First-principles data

Compound & Symmetry & Theory & Lowest optical phonon frequency at Γ (imaginary shown as negative) [1/cm] \\
\hline
YSc2Ga2N5 & R3m & MACE-MPA-0 (machine-learned potential) & -134.3 \\
BiTeBr (bismuth tellurium bromide) & Pnma, orthorhombic & r²SCAN+D3(BJ) & 18.38 \\